Simulation summary

reaction TiI4* + Si* → TiI3* + SiI* on Si-terminated C49-TiSi2(021) (axes a < c < b); rev-vdW-DF2 (remark: the surface itself rearranges); Ti–I distance in the transition state, breaking bond 3.54 Å; I-Si bond length in the transition state (forming bond) 2.56 Å; magnitude of the imaginary frequency at the transition state in the rigid-slab approximation 34 cm^-1; net adsorbate charge at the transition state from Bader analysis -0.26 e; zero-point energy contribution to the forward activation barrier 0.00 eV
reaction TiI4* + SiCl3* → TiI3* + SiCl3I* on Si-terminated TiSi(210) (axes b < c < a); rev-vdW-DF2 (remark: close to its periodic image, so may depend on the cell's size; a lower path, on which other bonds change too, may exist; a much lower path may exist); Ti–I distance in the transition state, breaking bond 2.99 Å; I-Si bond length in the transition state (forming bond) 2.69 Å; magnitude of the imaginary frequency at the transition state in the rigid-slab approximation 41 cm^-1; net adsorbate charge at the transition state from Bader analysis -0.64 e; zero-point energy contribution to the forward activation barrier 0.00 eV
TiI4* + AlCl2* -> AlCl2I* + TiI3* on γ-TiAl(110) with Al termination; rev-vdW-DF2 (remark: DFT didn't follow the whole path); Ti–I distance in the transition state, breaking bond 2.73 Å; I-Al bond length in the transition state (forming bond) 4.42 Å; magnitude of the imaginary frequency at the transition state in the rigid-slab approximation 21 cm^-1; net adsorbate charge at the transition state from Bader analysis -1.63 e; zero-point energy contribution to the forward activation barrier -0.01 eV
Ti(NH<sub>3</sub>)I<sub>4</sub>* dissociation to Ti(NH<sub>3</sub>)I<sub>3</sub>* + I* on the TiN(100) surface exposing both N and Ti; rev-vdW-DF2; Ti–I distance in the transition state, breaking bond 4.12 Å; magnitude of the imaginary frequency at the transition state in the rigid-slab approximation 30 cm^-1; net adsorbate charge at the transition state from Bader analysis -0.75 e; zero-point energy contribution to the forward activation barrier 0.00 eV